Calculated properties

Calculations on CaCo4In6 [I-42m] with DFT-PBEsol yield a lowest optical phonon at the zone centre (negative if imaginary) of 46.51 cm⁻¹.
With DFT-PBEsol, we obtain for NbV5C4 [P4/m] (remark: doubtful) a shear modulus (Hill average) of 163.2 GPa, a Poisson's ratio (Hill average) of 0.267, a longitudinal speed of sound in a polycrystal of 8.660 km/s, a transverse speed of sound in a polycrystal of 4.880 km/s and an elastic Debye temperature of 760.8 K.
Calculations on In2Al2BAs3P2 [Cm] with DFT-HSE06 yield a formation energy of -0.30 eV per atom.
Calculations on Ru(Ti) in gamma-titanium monoaluminide [P4/mmm] (25% Ru doping) with PBEsol+DMFT yield a largest lasting moment of a d shell in the paramagnet of 0.259 μB and a largest instantaneous moment of a d shell of 1.643 μB.